Within r2SCAN+rVV10, Fr2MgSe2 (Ibam) is found to have an effective mass of electrons of 0.23 m0.
Within r2SCAN+rVV10, C14H22O4 (P21) is found to have an effective mass of electrons of 2.10 m0.
Within r2SCAN, InK3O6Sc2 (C2/m) is found to have an effective mass of electrons of 0.52 m0.
C2CsO6Sc (C2/c) was studied in r2SCAN, where its effective mass of electrons equals 1.20 m0.
Li2FeScO4 (Imma) was studied in r2SCAN+U, where its effective mass of electrons equals 2.10 m0.
Within r2SCAN, BiMoNaO8W (I-4) is found to have an effective mass of electrons of 1.30 m0.
Within r2SCAN, As2Cs2F10O (P21/m) is found to have an effective mass of electrons of 0.99 m0.
AlNbO4 (C2/m) was studied in r2SCAN, where its effective mass of electrons equals 2.10 m0.
Ag2PbP2O7 (P-1) was studied in r2SCAN, where its effective mass of electrons equals 1.30 m0.
C6H10N3O6PZn (P-1) was studied in r2SCAN+rVV10, where its effective mass of electrons equals 8.60 m0.
Within r2SCAN+rVV10, RbPaOSe2 (P21/m) is found to have an effective mass of electrons of 34.00 m0.
Within r2SCAN+rVV10, AgCl8Hg2Tl (P-1) is found to have an effective mass of electrons of 0.90 m0.
IrSSb (Pca21) was studied in r2SCAN, where its effective mass of electrons equals 0.70 m0.
NaS4ScSi (P21/m) was studied in r2SCAN, where its effective mass of electrons equals 1.70 m0.
Within r2SCAN, O6Rb2Sr2Te (C2/m) is found to have an effective mass of electrons of 0.50 m0.
Ca2INaO6 (P21/c) was studied in r2SCAN, where its effective mass of electrons equals 0.76 m0.